DFT results

| compound | system | method | remark | result |
|---|---|---|---|---|
| 1,3-dimethylimidazol-2-ylidene adsorbed on amorphous Si3N4 with 4.3 NH2 and 4.3 NH per nm² | coverage 0.86 per nm², intact | r²SCAN+rVV10 | one small patch, and a learned potential made the glass; the surface is metastable, as it has a lower form | shortest nonbonded C···H distance between adsorbate C and surface H 2.02 Å |
| gaseous RuF2(NH2) | name: amidodifluororuthenium | ωB97M-V//ωB97X-D3(BJ) | a ground state's spin is unsure | E_el(quartet) − E_el(doublet) 0.10 eV |